Simulation summary

[ωB97M-V//ωB97X-D3(BJ)] electron ionization of gaseous CuF(NH2) with neutral loss of CuF to leave NH2⁺ and 2 free electrons (remark: not checked against measurements; the double hybrid and the other functionals disagree): thermochemical threshold energy at 0 K = 13.69 eV